Crystal, System, Method, Average bond length for the stretching mode [angstrom]
α-cristobalite SiO2(101) with 4.9 single silanols per nm², "band of the O-H stretch of weakly hydrogen-bonded OH bonded to Si (one mode per cell) at the reacting site before the step O-SiMe3* + SiH2(NEt2)2 → O-SiH2(NEt2)* + SiMe3(NEt2) (earlier: SiMe3(NMe2) binds at O-H and loses NMe2 as HNMe2), 1.6 nm² cell", GGA-PBEsol, 0.985